Calculated properties

r2SCAN-L predicts that Ba2HfPtO6 (Fm-3m) has a calculated band gap of 1.75 eV. DD-RSH-CAM+SOC predicts that monoclinic AlGaIn2Te4 (C2) has a calculated band gap of 1.05 eV. PBEsol+SOC gives hexagonal Al6HfY (P-6m2) a density of states within about 0.2 eV of the Fermi level of 0.288 states/eV per atom. GGA-PBEsol predicts that cubic RhRu6Ti (Fm-3m) has a formation energy of -0.08 eV per atom. optB86b-vdW gives tetragonal Sc2P (P4/nmm) a formation energy of -1.11 eV per atom. HSE gives orthorhombic Au2NaKTe2 (Amm2) (in the KNaAu2Se2 lattice) a calculated band gap of 2.03 eV. BEEF-vdW gives orthorhombic AlAg4 (Immm) a volume of 17.9 Å³ per atom. GGA-PBEsol predicts that trigonal Ag2Au2CaBa (P-3m1) (at a pressure of 4 GPa) has a volume of 23.1 Å³ per atom. HSE06+D3(BJ) predicts that triclinic SnTiNbTaS8 (P-1) has a formation energy of -1.08 eV per atom. r2SCAN+D3(BJ) gives tetragonal VBi2SbO8 (I-4) a mean electronic relative permittivity of 5.919, a long-wavelength refractive index (mean over directions) of 2.433 and a birefringence (extraordinary less ordinary index) of -0.098. GGA-PBEsol predicts that VPt5 (Cmmm) has a formation energy of -0.36 eV per atom. PET-OMat-S (machine-learned potential) predicts that tetragonal Mg4K2Cs2SbP3 (I4mm) (in the Cs2K2Mg4SbAs3 lattice) has a lowest optical phonon at the zone centre (negative if imaginary) of 32.22 cm⁻¹. OFR2 gives orthorhombic Ru2B (Pnnm) a density of states within about 0.4 eV of the Fermi level of 0.890 states/eV per atom. r²SCAN gives monoclinic AuSc5 (C2/m) a volume of 23.0 Å³ per atom. rVV10 predicts that orthorhombic PtNO2F6 (Cmmm) has a lowest optical phonon at the zone centre (negative if imaginary) of -25.88 cm⁻¹. r²SCAN gives tetragonal Cu2YGeAs (I4mm) (in the YRu2GeAs lattice) a calculated band gap of 0.00 eV. r²SCAN predicts that monoclinic AgCuLa2Cd2P4 (Cm) (in the Mg2La2CuAgP4 lattice) has a lowest optical phonon at the zone centre (negative if imaginary) of 65.97 cm⁻¹. PET-OMat-S (machine-learned potential) predicts that Co2NiCdN (P4/mmm) has a volume of 11.5 Å³ per atom. PBEsol0 gives trigonal SnC (P3m1) (ε_biax = +0.8% in the (0001) plane) a calculated band gap of 2.17 eV. SevenNet-l3i5 (machine-learned potential) predicts that BaCd2AgZn (I4mm) has a volume of 26.6 Å³ per atom. GGA-PBEsol predicts that monoclinic Bi3Mn6Se2S (C2/m) (remark: not the ground state) has an energy of mixing from Mn2BiS and Mn2BiSe in the R-3m structure of -9.083 meV/atom, a Poisson's ratio (Hill average) of 0.314, a longitudinal speed of sound in a polycrystal of 3.894 km/s, a transverse speed of sound in a polycrystal of 2.028 km/s and an elastic Debye temperature of 254.9 K. HSE gives hexagonal Al2Cu4HfSr (P-6m2) a formation energy of -0.23 eV per atom. DFT-LDA gives orthorhombic Al3Ga2N3As2 (Imm2) (remark: doubtful: it includes the strain energy of another functional's geometry) a formation energy of -0.62 eV per atom. GGA-PBEsol predicts that monoclinic CrCoCu2O4 (C2/m) (ε_biax = -2.4% in the (001) plane) has a longest distance from O to its first shell of neighbours of 1.955 Å and a strain normal to the (001) plane of 1.436 %.